* HfC in Fm$\bar{3}$m, Cu dissolved, chemical-potential range limited by precipitation of the pure elements or by vacancies forming spontaneously, without other compounds as competing phases: RPBE on r²SCAN geometries (remark: the same calculation in r2SCAN missed its lab check) equilibrium E$_a$ for C-vacancy-assisted diffusion from the ground-state site, Hf-rich 3.08 eV, Q (V_C mechanism, equilibrium, C-rich, from the most stable site) 4.20 eV